Calculated properties

Sc3S4 in P-1, Cl replacing S (ClS) (4-fold site), 1/16 substitution / DFT-LDA / density of states within about 0.4 eV of the Fermi energy: 0.352 states/eV per atom
AuAg4MgCa in I-4m2 / DFT (PBEsol) / density of states within about 0.4 eV of the Fermi energy: 0.386 states/eV per atom / mixing enthalpy with respect to I-4m2 CaMgAg5 and I-4m2 CaMgAu5: 0.780 meV/atom
AlCu4Sc in F-43m, neutral antisite Sc on the Cu sublattice (ScCu), 24 atoms per supercell / r2SCAN meta-GGA / density of states within about 0.4 eV of the Fermi energy: 0.378 states/eV per atom
CuPdPtFe in I-4m2, Al replacing Pt (AlPt), 1/8 substitution / r2SCAN meta-GGA / density of states within about 0.4 eV of the Fermi energy: 0.431 states/eV per atom / spin polarization near E_F: -42.25 % / total spin moment m_s of the cell: 30.84 μ_B / largest atomic spin magnetic moment: 3.447 μ_B
InLa2Ge2 in P4/mbm / r2SCAN meta-GGA / density of states within about 0.4 eV of the Fermi energy: 0.449 states/eV per atom / Voigt–Reuss–Hill shear modulus: 34.05 GPa / Young's modulus (Voigt–Reuss–Hill average): 86.22 GPa / elastic stiffness constant C11: 81.86 GPa / elastic stiffness constant C12: 39.88 GPa / elastic stiffness constant C13: 52.27 GPa
HfN in P63/mmc / BLYP / density of states within about 0.4 eV of the Fermi energy: 0.242 states/eV per atom
A15 Nb3Si / BEEF-vdW / density of states within about 0.4 eV of the Fermi energy: 1.097 states/eV per atom
Pt3NbCa2Ge4 in C222 / r2SCAN meta-GGA / density of states within about 0.4 eV of the Fermi energy: 0.414 states/eV per atom
Pt2IrRuLa8 in P2/m, neutral Pt vacancy (VPt), 24 atoms per supercell / SOGGA / density of states within about 0.4 eV of the Fermi energy: 1.149 states/eV per atom
Ca3Zn2Ga9 in C2/m, Zr substituting for Ca (12-fold site), 1 in 6 / r2SCAN meta-GGA / density of states within about 0.4 eV of the Fermi energy: 0.298 states/eV per atom
YbCu2 in P63/mmc / BEEF-vdW (remark: doubtful: the average over energy may be far from the value at the Fermi level itself, and can even change the other way) / density of states within about 0.4 eV of the Fermi energy: 0.486 states/eV per atom
PtRu5 in P-62m, Au replacing Ru (AuRu) (next to 3 Pt and 9 Ru), 1/30 substitution / optPBE-vdW / density of states within about 0.4 eV of the Fermi energy: 1.003 states/eV per atom
InPdRhY in F-43m, neutral Pd vacancy (VPd), 32 atoms per supercell / N12 / density of states within about 0.4 eV of the Fermi energy: 0.622 states/eV per atom
NbTa4Hf3C8 in P2/m / HSE06 hybrid DFT / density of states within about 0.4 eV of the Fermi energy: 0.228 states/eV per atom
Ir3PtCu4 in C2/m / HSE06 hybrid DFT / density of states within about 0.4 eV of the Fermi energy: 0.775 states/eV per atom / Voigt–Reuss–Hill shear modulus: 66.52 GPa / Young's modulus (Voigt–Reuss–Hill average): 182.2 GPa / VRH Poisson's ratio: 0.370
Y2Pt4NiAl3 in P-4m2 / r2SCAN meta-GGA / density of states within about 0.4 eV of the Fermi energy: 0.541 states/eV per atom
Zr2HfN in Cmc21, neutral Hf vacancy (VHf), 32 atoms per supercell / DFT (PBEsol) / density of states within about 0.4 eV of the Fermi energy: 0.759 states/eV per atom
Co4LaB in P6/mmm / DFT-LDA / density of states within about 0.4 eV of the Fermi energy: 1.240 states/eV per atom / spin polarization near E_F: -45.13 % / largest atomic spin magnetic moment: 1.460 μ_B
AlCu3Ca2Ge4 in P-4m2, neutral N in an interstitial position (N_i), 30 atoms per supercell / HSEsol / density of states within about 0.4 eV of the Fermi energy: 0.217 states/eV per atom
Al2Hg2MgSr in C2/m / MS0 / density of states within about 0.4 eV of the Fermi energy: 0.379 states/eV per atom
Al2CuZr in C2/m, neutral Zr vacancy (VZr) (20-fold site), 36 atoms per supercell / r2SCAN meta-GGA / density of states within about 0.4 eV of the Fermi energy: 0.333 states/eV per atom
Mg9GaSn2 in P4/mmm, In substituting for Sn, 1 in 8 / DFT (PBEsol) / density of states within about 0.4 eV of the Fermi energy: 0.386 states/eV per atom
Pd15NiY4P8 in C2 / BLYP / density of states within about 0.4 eV of the Fermi energy: 0.411 states/eV per atom
Pt6YMg in P4/mmm / r2SCAN meta-GGA / density of states within about 0.4 eV of the Fermi energy: 0.709 states/eV per atom
NbZr3C2N2 in P-6m2, W replacing Nb (WNb), 1/4 substitution / r2SCAN+SOC / density of states within about 0.4 eV of the Fermi energy: 0.299 states/eV per atom
Al8Au4PtAg3 in P1 / AM05 (remark: doubtful) / density of states within about 0.4 eV of the Fermi energy: 0.224 states/eV per atom
Cr4TaTi in F-43m / TM / density of states within about 0.4 eV of the Fermi energy: 0.725 states/eV per atom
MoNb5Ti2 in I4/mmm / DFT-LDA / density of states within about 0.4 eV of the Fermi energy: 1.489 states/eV per atom
La2AgIn3 in P3m1, neutral In-on-Ag antisite, 36-atom cell / HSE12s / density of states within about 0.4 eV of the Fermi energy: 0.377 states/eV per atom
Ru2CaSrGe2 in P4mm, neutral Ru self-interstitial (Ru_i), 24 atoms per supercell / LAK / density of states within about 0.4 eV of the Fermi energy: 0.438 states/eV per atom
Ti3HfN in Pmn21, neutral N vacancy (VN), 30 atoms per supercell / r2SCAN meta-GGA / density of states within about 0.4 eV of the Fermi energy: 0.794 states/eV per atom
NbBSe in R-3m, neutral Se vacancy (VSe), 24 atoms per supercell / r2SCAN+D3(BJ) / density of states within about 0.4 eV of the Fermi energy: 0.242 states/eV per atom